crystal, system, method, remark, "E_LUMO of the reacted slab (E_vac = 0, any gas product removed) [eV]"
(110) surface of silicon with every outermost atom terminated by a single hydrogen atom, "etch step (*Si)(*SiH)2Si(OH) + H2O(g) + NH3(g) → (*Si)(*SiH)Si(OH)2 + *SiH2 + NH3(g) (H2O breaking the Si-Si chain bond, with NH3 as the proton's relay), 1.25 nm² surface cell", r2SCAN+rVV10, "its k-points omit Γ, so the gap may be too wide", -3.02